{"compound": "tetragonal La2Pd3PtGa4", "space_group": "P-4m2, #115", "method": "r2SCAN", "remark": "elastically unstable", "calculated density [g/cc]": 9.09}
{"compound": "tetragonal Ba2CuIn4Ga3", "space_group": "P-4m2, #115", "method": "r2SCAN", "volume-normalised absorption cross-section of a small spherical particle in water over 400–700 nm [μm²/μm³]": 13, "volume-normalised absorption cross-section of a small spherical particle in water over 700–1350 nm [μm²/μm³]": 5.5}
{"compound": "cubic Ba2BiTeO6", "space_group": "Fm-3m, #225", "method": "r2SCAN", "density of states at the Fermi level [per eV per atom]": 0.17}
{"compound": "orthorhombic Li2PbCdF8", "space_group": "Cmmm, #65", "method": "r2SCAN", "electron mass parallel to the b-axis [m_e]": 0.68, "m_e*[001] [m_e]": 1.2, "electron effective mass m_e* along the a direction [m_e]": 1.4}
{"compound": "orthorhombic Co2NiRh3", "space_group": "Cmmm, #65", "method": "r2SCAN", "E_f [eV per atom]": 0.02}
{"compound": "orthorhombic FeGeO", "space_group": "Amm2, #38", "method": "r2SCAN", "average Bader volume of Fe [Å^3]": 9.8, "average Bader volume of Ge [Å^3]": 17.9, "average Bader volume of O [Å^3]": 11.7}
{"compound": "orthorhombic ZrSnGe", "space_group": "Cmcm, #63", "method": "r2SCAN", "plasma frequency [eV]": 2.97, "Fermi-surface rms average of v_F [×10⁵ m/s]": 5.30, "ρλ [×10⁻¹⁶ Ω m²]": 31.7, "minimum unscreened plasma frequency [eV]": 1.65, "highest plasma frequency ω_p in any direction [eV]": 3.55, "ρλ product along the best axis [×10⁻¹⁶ Ω m²]": 23.8}
{"compound": "monoclinic RbFe2PdCl8", "space_group": "C2/m, #12", "method": "r2SCAN+U+rVV10", "m_h* along b [m_e]": 1.1, "m_h* along a [m_e]": 3.2}
{"compound": "hexagonal Sc3Cu4Ge2", "space_group": "P-62m, #189", "method": "r2SCAN", "C11 [GPa]": 185, "C12 [GPa]": 68.0, "C13 [GPa]": 84.9, "C33 [GPa]": 185, "C44 [GPa]": 80.8}
{"compound": "hexagonal CaLa4Si3O13", "space_group": "P6_3, #173", "method": "r2SCAN", "energy spacing of the two uppermost valence bands [eV]": 0.14}
{"compound": "tetragonal SrAuZnSn2", "space_group": "I-4m2, #119", "method": "r2SCAN", "reflectivity for light of wavelength 450 nm [%]": 59, "reflectivity for light of wavelength 550 nm [%]": 58, "reflectivity for light of wavelength 633 nm [%]": 51, "reflectivity for light of wavelength 650 nm [%]": 50}
{"compound": "cubic Rb2HgZnF6", "space_group": "Fm-3m, #225", "method": "r2SCAN", "average Bader volume of Rb [Å^3]": 24.2, "average Bader volume of Hg [Å^3]": 17.3, "average Bader volume of Zn [Å^3]": 8.3, "average Bader volume of F [Å^3]": 14.4}
{"compound": "monoclinic Ca6P2NCl3", "space_group": "C2/m, #12", "method": "r2SCAN shifted to the HSE06 gap", "long-wavelength refractive index": 2.19, "electronic part of the relative permittivity (ε_el)": 4.81, "589 nm refractive index": 2.35, "birefringence in the long-wavelength limit": 0.059, "birefringence at 589 nm": 0.110, "optical absorption edge at 1 μm⁻¹ (direct transitions only) [eV]": 2.87}
{"compound": "tetragonal ordered Hf0.5Ti0.5Zn", "space_group": "P4/mmm, #123", "method": "r2SCAN", "spectral extent of optical hyperbolicity [eV]": 0.00, "average interband dielectric loss factor ε″ over the 800–2500 nm band": 34}
{"compound": "C32H40Cl4N2Pd", "space_group": "P-1", "method": "r2SCAN+rVV10", "hole mass 10° off [1−11] [m_e]": 25}
{"compound": "triclinic C8H14O8", "space_group": "P-1, #2", "method": "r2SCAN+rVV10", "incompressibility [GPa]": 18}
{"compound": "hexagonal Mn2NiN", "space_group": "P6_3/mmc, #194", "method": "r2SCAN", "average Bader volume of Mn [Å^3]": 9.7, "average Bader volume of Ni [Å^3]": 14.3, "average Bader volume of N [Å^3]": 9.5}
{"compound": "NaSb3O4Cl2", "space_group": "Amm2", "method": "r2SCAN", "shortest Sb–O distance [Å]": 2.13, "shortest Na–O distance [Å]": 2.46, "shortest Na–Cl distance [Å]": 3.01}
{"compound": "orthorhombic TiRh5", "space_group": "Cmmm, #65", "method": "r2SCAN", "dip position in the reflection spectrum [nm]": 500, "reflectivity at the dip [%]": 69}
{"compound": "orthorhombic HfO2", "space_group": "Pbca, #61", "experiment": "HfO2 (monoclinic, P21/c): formation enthalpy -1117.6 kJ/mol (298 K, combustion calorimetry)", "method": "r2SCAN", "E_f [eV per atom]": -3.79}
{"compound": "Cu2InTeS2", "space_group": "Cc", "method": "r2SCAN", "incompressibility [GPa]": 68}
{"compound": "orthorhombic SrYAgS3", "space_group": "Cmcm, #63", "method": "r2SCAN", "Ag 4d PDOS per atom integrated over occupied states": 9.8, "centre of gravity of the occupied Ag 4d states with respect to the top of the valence band [eV]": -3.88, "Y 4d PDOS per atom integrated over occupied states": 1.8, "S 3p PDOS per atom integrated over occupied states": 5.0, "centre of gravity of the occupied S 3p states with respect to the top of the valence band [eV]": -2.26}
{"compound": "tetragonal CsSn4O8", "space_group": "I4/m, #87", "system": "119Sn Mössbauer spectrum", "method": "r2SCAN", "Sn isomer shift relative to CaSnO3 or SnO2 [mm/s]": 0.70, "Mössbauer quadrupole splitting of tin [mm/s]": -0.55, "electric field gradient V_zz at Sn [×10²¹ V/m²]": 6.67, "Sn-site field-gradient asymmetry parameter": 0.12}
{"compound": "tetragonal La2Mn3ZnGe4", "space_group": "P-4m2, #115", "method": "r2SCAN", "shortest Mn–Ge distance [Å]": 2.55, "shortest Zn–Ge distance [Å]": 2.55, "shortest La–Ge distance [Å]": 3.26}
{"compound": "tetragonal V2Ru5SiB2", "space_group": "P4/mbm, #127", "method": "r2SCAN", "average Bader volume of V [Å^3]": 9.7, "average Bader volume of Ru [Å^3]": 15.1, "average Bader volume of Si [Å^3]": 9.8, "average Bader volume of B [Å^3]": 6.8}
{"compound": "tetragonal MgPd4PtSb", "space_group": "P4/mmm, #123", "method": "r2SCAN", "ε″ (interband, 3 eV)": 11, "ε″ (interband, 5 eV)": 5.1}
{"compound": "rhombohedral CaRh4Ga2Si", "space_group": "R-3m, #166", "method": "r2SCAN", "ρλ figure of merit along the worst transport axis [×10⁻¹⁶ Ω m²]": 30.0}
{"compound": "triclinic C26H28N6O4S2", "space_group": "P-1, #2", "method": "r2SCAN+rVV10", "energy spacing of the two uppermost valence bands [eV]": 0.08}
{"compound": "tetragonal La2CoGaSb", "space_group": "P4/mmm, #123", "method": "r2SCAN+rVV10", "electric field gradient V_zz at Sb [×10²¹ V/m²]": -4.95, "Sb-site field-gradient asymmetry parameter": 0.00, "magnitude of e²qQ/h at the Sb site [MHz]": 65.0, "position of the highest-frequency peak in the antimony NQR spectrum [MHz]": 19.5}
{"compound": "hexagonal ordered Ba0.25Ca0.75Se", "space_group": "P6_3/mmc, #194", "method": "r2SCAN+rVV10", "electric field gradient V_zz at Ba [×10²¹ V/m²]": -11.6, "Ba-site field-gradient asymmetry parameter": 0.00, "magnitude of e²qQ/h at the Ba site [MHz]": 66.4, "position of the highest-frequency peak in the barium NQR spectrum [MHz]": 33.2}
{"compound": "tetragonal Hf2Al3", "space_group": "P4/m, #83", "method": "r2SCAN", "D(E_F) with spin-orbit interaction [per eV per atom]": 0.48, "cohesive energy per atom with spin-orbit coupling (SOC) [eV per atom]": 5.01}
{"compound": "monoclinic Fr2In2As2O", "space_group": "C2/m, #12", "method": "r2SCAN+rVV10 shifted to the HSE06 gap", "calculated absorption onset energy minus bandgap [eV]": 0.05, "optical absorption edge at 10 μm⁻¹ (direct transitions only) [eV]": 2.63, "α_dir(589 nm) [per μm]": 4.8, "η_max of an ideal 0.5 μm thick solar cell (direct transitions only) [%]": 29.7}